First-principles data

crystal & symmetry & method & remark & result \\
\hline
Sr$_{6}$AgAu & #163 & DFT-r2SCAN & - & average net Bader charge per Sr atom 0.88 e; average net Bader charge per Ag atom -2.45 e; average net Bader charge per Au atom -2.80 e \\
SrIrGe & #198 & DFT-r2SCAN & - & unscreened Drude plasma energy 3.42 eV; energy of the lowest-lying plasmon 12.97 eV; total solar absorptance of an opaque surface 50 %; fraction of daylight transmitted by a 10-nm-thick film 28 %; average imaginary part of the interband relative permittivity (800–2500 nm) 16 \\
NbRuTe$_{4}$ & #31 & r²SCAN+rVV10 & - & number of electrons in occupied 5p states per Te atom 4.1; E$_{F}$-referenced center of mass of the occupied Te 5p partial DOS -3.05 eV \\
CaRu2Sn2B & P4/mmm & DFT-r2SCAN & - & unsigned quadrupole coupling constant (QCC) of Ru 48.6 MHz; highest-frequency Ru NQR line 13.5 MHz; V$_{zz}$(Sn) 3.03 ×10²¹ V/m²; EFG asymmetry parameter η at the Sn site 0.00; V$_{zz}$(B) 2.01 ×10²¹ V/m²; EFG asymmetry parameter η at the B site 0.00 \\
K2CrF5 & C2/c & r²SCAN+U & - & net magnetic moment μ 0.0 μB per atom \\
KLi$_{2}$TlF$_{6}$ & #146 & DFT-r2SCAN & - & mean Bader atomic volume of potassium 17.3 Å3; mean Bader atomic volume of lithium 3.1 Å3; mean Bader atomic volume of thallium 15.9 Å3; mean Bader atomic volume of fluorine 14.6 Å3 \\
ZrCo$_{6}$Ga$_{5}$ & #65 & DFT-r2SCAN & - & resistivity–mean free path product along the worst axis 50.9 ×10⁻¹⁶ Ω m² \\
SrCoO$_{3}$ & #33 & r²SCAN+U & - & average net Bader charge per Sr atom 1.67 e; average net Bader charge per Co atom 1.60 e; average net Bader charge per O atom -1.09 e \\
Ce$_{4}$Pa$_{3}$UN$_{8}$ & #166 & DFT-r2SCAN & - & magnetization 0.035 T; spin polarization P at the Fermi energy -6 % \\
Li4AlSbO6 & C2 & DFT-r2SCAN & - & number of electrons in occupied 3p states per Al atom 0.7; normalized first moment of the occupied Al 3p projected density of states about the VBM -3.26 eV; number of electrons in occupied 5s states per Sb atom 0.7; normalized first moment of the occupied Sb 5s projected density of states about the VBM -7.27 eV; number of electrons in occupied 5p states per Sb atom 1.1; normalized first moment of the occupied Sb 5p projected density of states about the VBM -4.17 eV \\
Cs$_{3}$LiPa$_{3}$Se$_{8}$ & #166 & r²SCAN+rVV10 & - & Pa–Se nearest-neighbor distance 2.85 Å; Li–Se nearest-neighbor distance 2.94 Å; Cs–Se nearest-neighbor distance 3.55 Å \\
dhcp La & - & DFT-r2SCAN & - & volume-specific absorption cross-section σ$_{abs}$/V of a small sphere in H₂O (400–700 nm) 13 μm²/μm³; volume-specific absorption cross-section σ$_{abs}$/V of a small sphere in H₂O (700–1350 nm) 3.2 μm²/μm³ \\
AgBiSbS4 & Imma & r²SCAN+rVV10 & - & electronic density of states at the Fermi level N(E$_{F}$) 0.41 per eV per atom \\
La2TiIr3Ge4 & P-4m2 & DFT-r2SCAN & - & mass per unit volume 10.3 g/cc \\
Y$_{3}$Rh$_{2}$In$_{4}$ & #174 & DFT-r2SCAN & metallic, and in good metals electrons carry most of the heat & B/G 2.35; longitudinal sound velocity 4.26 km/s; transverse elastic wave velocity v$_{t}$ 2.22 km/s; Debye sound velocity v$_{D}$ 2.48 km/s; T$_{D}$ 262 K; minimal lattice thermal conductivity (k$_{min}$) 0.61 W/m-K \\
ordered Ba$_{0.5}$Sr$_{0.5}$RhSn & #99 & DFT-r2SCAN & - & intensity reflection coefficient at 450 nm 44 %; intensity reflection coefficient at 550 nm 41 %; intensity reflection coefficient at 633 nm 52 %; intensity reflection coefficient at 650 nm 53 % \\